{"compound": "Mg3NbO5", "space_group": "P1", "method": "r²SCAN", "volume [Å³/atom]": 10.3}
{"compound": "Ti3NbGe2", "space_group": "Pmc2_1", "method": "r²SCAN", "volume [Å³/atom]": 16.4}
{"compound": "Li3Nb3Mo4B20", "space_group": "Immm", "method": "r²SCAN", "volume [Å³/atom]": 8.7}
{"compound": "Ba2SiSb6", "space_group": "C2/m", "method": "r²SCAN", "volume [Å³/atom]": 34.5}
{"compound": "Hg2Zn3O5", "space_group": "P21", "method": "r2SCAN+rVV10", "volume [Å³/atom]": 13.2}
{"compound": "Zn2CoF6", "space_group": "Pbcn", "method": "r2SCAN+U", "volume [Å³/atom]": 11.4}
{"compound": "Lu4FeVO10", "space_group": "P1", "method": "r2SCAN+U", "volume [Å³/atom]": 12.1}
{"compound": "GdNi3O6", "space_group": "P2_1/c", "method": "r2SCAN+U", "volume [Å³/atom]": 11.7}
{"compound": "Y2MgMoO6", "space_group": "Pmmn", "method": "r²SCAN", "volume [Å³/atom]": 13.1}
{"compound": "Mn2NiCu2Al", "space_group": "C2/m", "method": "r²SCAN", "volume [Å³/atom]": 13.0}
{"compound": "Ni2Pt3", "space_group": "Immm", "method": "r²SCAN", "volume [Å³/atom]": 13.6}
{"compound": "Zr2O", "space_group": "Amm2", "system": "no spin", "method": "r²SCAN", "volume [Å³/atom]": 16.6}
{"compound": "Ca5CAs2", "space_group": "Pbam", "method": "r²SCAN", "volume [Å³/atom]": 24.0}
{"compound": "Ti2Zn3Si", "space_group": "Pmma", "method": "r²SCAN", "volume [Å³/atom]": 14.5}
{"compound": "Zn2HfGeO6", "space_group": "Pbca", "method": "r²SCAN", "volume [Å³/atom]": 12.7}
{"compound": "Sn2Ge2Sb5", "space_group": "P-3m1", "method": "r2SCAN+rVV10", "volume [Å³/atom]": 27.0}
{"compound": "LaYTiO5", "space_group": "P2_1/c", "method": "r²SCAN", "volume [Å³/atom]": 12.1}
{"compound": "Be4BP", "space_group": "Pnma", "method": "r²SCAN", "volume [Å³/atom]": 9.8}
{"compound": "MgSc2SiO6", "space_group": "Pbcm", "system": "NM calculation", "method": "r2SCAN+U", "volume [Å³/atom]": 10.9}
{"compound": "Ge5C2F2", "space_group": "P1", "method": "r2SCAN+rVV10", "volume [Å³/atom]": 17.3}
{"compound": "AuCr2SbO4", "space_group": "C2/m", "method": "r2SCAN+U+rVV10", "volume [Å³/atom]": 14.4}
{"compound": "ZrRh4Ir", "space_group": "F-43m", "method": "r²SCAN", "volume [Å³/atom]": 15.4}
{"compound": "Fe2NiGa4", "space_group": "I4/mmm", "method": "r²SCAN", "volume [Å³/atom]": 13.7}
{"compound": "Mg2Ga2PN5", "space_group": "P21", "method": "r2SCAN+rVV10", "volume [Å³/atom]": 11.0}
{"compound": "Cu3InO6", "space_group": "P2/m", "method": "r²SCAN", "volume [Å³/atom]": 11.8}
{"compound": "AlWO5", "space_group": "P2_1", "method": "r2SCAN+rVV10", "volume [Å³/atom]": 10.8}
{"compound": "Sr2Gd2O5", "space_group": "R-3m", "method": "r²SCAN", "volume [Å³/atom]": 15.6}
{"compound": "LaVP2", "space_group": "F-43m", "method": "r2SCAN+rVV10", "volume [Å³/atom]": 19.9}
{"compound": "SrAcFe3O7", "space_group": "P2_1", "method": "r²SCAN", "volume [Å³/atom]": 15.0}
{"compound": "CoGaTaS5", "space_group": "P3m1", "method": "HSE06+D3", "volume [Å³/atom]": 17.4}
{"compound": "La4CoFeTi2Ge2N6", "space_group": "P-4m2", "method": "PBEsol", "volume [Å³/atom]": 15.2}
{"compound": "Cu5Se3", "space_group": "P4_2/mnm", "method": "HSE06+D3", "volume [Å³/atom]": 16.2}